Simulation summary

Al-Ag compound Al₃Ag in Pm3̄m, (111)-oriented surface, 9.3 Å slab by PBE+D3 -> E_vac − E_F 4.05 eV
BiSbSe₃, V_Bi⁰ in a sheet, 35-site supercell by WC (remark: doubtful) -> E_vac − E_F 5.63 eV